First-principles data

According to mBEEF, ScTiSnN (P6₃mc, hexagonal) has a DOS within ~0.2 eV of E_F of 0.475 states/eV per atom.
At the DFT (LDA) level, TiNbMo₂ (Pm, monoclinic) shows a DOS within ~0.2 eV of E_F of 1.001 states/eV per atom and a mean magnitude of the group velocity on the Fermi surface of 4.189 10⁵ m/s.
According to HSE12s+SOC, ZrSi2 (Cmcm) has a DOS within ~0.2 eV of E_F of 0.207 states/eV per atom.
At the rev-vdW-DF2 level, Ir₂ZnAl (P4/mmm, tetragonal) shows a DOS within ~0.2 eV of E_F of 0.223 states/eV per atom.
At the DFT (LDA) level, D019 WIr₃ shows a DOS within ~0.2 eV of E_F of 0.506 states/eV per atom.
At the optB88-vdW level, V₂NSb (P6₃/mmc, hexagonal) (on the lattice of V2NAs) shows a DOS within ~0.2 eV of E_F of 1.109 states/eV per atom.
According to DFT (PBEsol), AgSb₃ (R3̄m, rhombohedral) has a DOS within ~0.2 eV of E_F of 0.491 states/eV per atom and a mean magnitude of the group velocity on the Fermi surface of 10.31 10⁵ m/s.
According to DFT (r2SCAN), Mg₄Rh₃Ir (R3̄m, rhombohedral) has a DOS within ~0.2 eV of E_F of 0.592 states/eV per atom.
At the DFT (LDA) level, TiSnO (P3m1) shows a DOS within ~0.2 eV of E_F of 0.484 states/eV per atom and a mean magnitude of the group velocity on the Fermi surface of 3.940 10⁵ m/s.
According to hybrid DFT (HSE06), Ti₅Te (C2/m, monoclinic) (on the lattice of Zr5Te) (remark: doubtful: it relaxed to a cell whose proportions differ from the given one's by over 8%) has a DOS within ~0.2 eV of E_F of 0.625 states/eV per atom.
At the DFT (LDA) level, TiCu₃Al₂ (P4/mmm, tetragonal) shows a DOS within ~0.2 eV of E_F of 0.536 states/eV per atom, a spin polarization near the Fermi level of -6.93 % and a highest spin moment of any atom of 0.335 μB.
At the DFT (PBEsol) level, hexagonal trinickel nitride shows a DOS within ~0.2 eV of E_F of 0.594 states/eV per atom.
At the DFT (PBEsol) level, Ba₂Zn₂As₂O (I4/mmm, tetragonal) shows a DOS within ~0.2 eV of E_F of 0.252 states/eV per atom, a G_Hill of 22.95 GPa, an aggregate Young's modulus Y (VRH) of 57.81 GPa, a single-crystal elastic constant C11 of 82.23 GPa, a single-crystal elastic constant C12 of 58.10 GPa and a single-crystal elastic constant C13 of 14.47 GPa.
At the DFT (PBEsol) level, CaAg2Ge2 (I4/mmm) shows a DOS within ~0.2 eV of E_F of 0.289 states/eV per atom.
According to DFT (r2SCAN), Ba2YZrO6 (C2/m) (+2.4% biaxial strain in the (001) plane, other dimensions held) has a DOS within ~0.2 eV of E_F of 0.948 states/eV per atom, a strain energy per atom of 14.46 meV/atom and a half-trace of the in-plane stress tensor (compression negative) of 5.901 GPa.
At the DFT (PBEsol) level, Ca2Mg2Au4AlGa (C222) (-4.5% biaxial strain in the (010) plane, other dimensions held) (remark: doubtful) shows a DOS within ~0.2 eV of E_F of 0.405 states/eV per atom.